Compound; Symmetry; Case; Method; Remark; Result
Al; Fm-3m; (Ta_Al–V_Al) defect complex, most stable configuration on the diffusion path; r²SCAN; the same calculation in PBEsol missed its lab check; "minimum principal component of the elastic dipole tensor (positive = expansive) -3.2 eV; P2, elastic dipole tensor eigenvalue with P1 ≤ P2 ≤ P3 (positive for expansion) -0.8 eV; highest principal component of the elastic dipole tensor, P_max (positive for expansion of the host) -0.8 eV"
the first transition state in the aqueous oxidation of the Si-H bond of SiH3-H by HO2⁻; -; "3 further explicit waters, etchant at 1 mol/L, multistep oxidation; at this point: Si-O forms"; ωB97M-V/SMD//B3LYP-D4; -; "WBI of the Si–H bond to the leaving group 0.95; IAO partial charge of the central Si 0.59 e; IAO charge on the leaving H -0.16 e; Si-O Wiberg bond order (forming bond) 0.09"
amorphous InGaZnO4 of low density (4.75 g/cm³); -; "O atom (bonded to 2 Ga and 1 Zn; 3.45 Å from the defect) at an O vacancy holding two H (charge +2; as one H on metal and a hydroxyl; the missing O was bonded to 1 Ga and 2 Zn; nearest metals Ga at 1.8 Å, Zn at 2.5 Å, Zn at 2.8 Å, In at 3.1 Å and Ga at 3.7 Å)"; LAK on r²SCAN geometries; "such values missed their lab check; a learned potential made the glass"; ¹⁷O QCC (C_Q) 4.94 MHz
H–Lu pair (neutral atoms, isolated); -; spin-polarized (unrestricted), lowest state found; scalar-relativistic r²SCAN; -; "S² expectation value at an internuclear distance of 1.3 Å 0.00; S² expectation value at an internuclear distance of 1.4 Å 0.00; S² expectation value at an internuclear distance of 1.5 Å 0.00"
Ta_W defect 1.5 Å below the W(100) surface; -; -; RPBE on rescaled rev-vdW-DF2 geometries; the same calculation in rev-vdW-DF2 missed its lab check on pure metals; "formation energy of substitutional Ta on the W site (referenced to the elemental solids) -0.25 eV; segregation energy relative to the equivalent site 4.6 Å below the surface (negative if this site is favored) 0.01 eV"
gas-phase reaction Ge(SiMe3)Cl3 → GeCl3 + SiMe3; -; -; CCSD(T)//PBE0-D3(BJ); -; bond dissociation enthalpy at 298 K 336.9 kJ/mol
V_O in a-In-Ga-O (In:Ga = 2:1); -; structure 1, 180 atoms per cell; HSE06 (relaxed in HSE06) + transition-state theory with r²SCAN prefactors; "a learned potential made the glass; not checked against measurements"; "activation energy of diffusion for the defect in the +2 charge state, 100–400 °C 1.24 eV; log10 of the Arrhenius prefactor of the diffusivity in cm²/s for charge +2 between 100 and 400 °C -0.5"
amorphous SiCN:H dielectric whose H atomic fraction is 39% (represented by Si36N22C28H54); -; reaction Si-C + H2O → Si-OH + H-C of one molecule with one Si-C bond, minimum from a search over such bonds; PBE0-D3(BJ) on r²SCAN+rVV10 geometries; "barely checked against measurements; the glass is a bond-switching model; probably about 0.2 eV too low, to judge by coupled cluster on molecules"; ETS (vs. free gas + empty glass) 0.59 eV